r²SCAN run on tetragonal BaNd2Sc2O7 (P42/mnm) finished: bulk modulus B = 147 GPa
r²SCAN run on Co10Ge3Si7 (P21) finished: bulk modulus B = 224 GPa
r²SCAN run on NaLi17O9 (Imm2) finished: bulk modulus B = 82 GPa
r2SCAN+U run on monoclinic CaLaNiTaO6 (P21) finished: bulk modulus B = 164 GPa
r²SCAN run on tetragonal Ba3Ta4O12 (P4/mmm) finished: bulk modulus B = 205 GPa
r²SCAN run on orthorhombic PdPtSi2 (Pmc21) finished: bulk modulus B = 175 GPa
r²SCAN run on orthorhombic CsNdZnTe3 (Cmcm) finished: bulk modulus B = 19 GPa
r²SCAN run on tetragonal Ni5PtZn2 (P-4m2) finished: bulk modulus B = 196 GPa
r²SCAN run on tetragonal MgCoS2 (I-42d) finished: bulk modulus B = 67 GPa
r²SCAN run on tetragonal Ag5V2O8 (P-4) finished: bulk modulus B = 48 GPa
r²SCAN run on VW4 (I4/mmm) finished: bulk modulus B = 297 GPa
r²SCAN run on tetragonal Ti16Os16Ir16Ga15Ge (I-42m) finished: bulk modulus B = 264 GPa
r²SCAN run on tetragonal BaZr2Ir3PtAl2 (P4/nmm) finished: bulk modulus B = 60 GPa
r²SCAN run on triclinic Be8(SeO5)(SeO4)7 (P1) finished: bulk modulus B = 33 GPa
r2SCAN+rVV10 run on triclinic CsSe3S3 (P1) finished: bulk modulus B = 12 GPa
r²SCAN run on PbTcO3 (C2/c) finished: bulk modulus B = 140 GPa
r2SCAN+rVV10 run on tetragonal Ba10Bi4O3 (I4/mmm) finished: bulk modulus B = 39 GPa
r²SCAN run on Ba5Ta4O14 (Amm2) finished: bulk modulus B = 132 GPa
r²SCAN run on orthorhombic Ca2Ni2O5 (Pbam) finished: bulk modulus B = 137 GPa
r2SCAN+D4 run on trigonal Ra5Hg4As2 (P-3m1) finished: bulk modulus B = 16 GPa
r²SCAN run on orthorhombic Na3Sr2SbO6 (Fddd) finished: bulk modulus B = 84 GPa
r²SCAN run on monoclinic Ta3GaGe4As (C2) finished: bulk modulus B = 161 GPa
r²SCAN run on monoclinic V4WMo3O22 (Cc) finished: bulk modulus B = 62 GPa
r²SCAN run on orthorhombic Sr2Pt2Al (Fdd2) finished: bulk modulus B = 68 GPa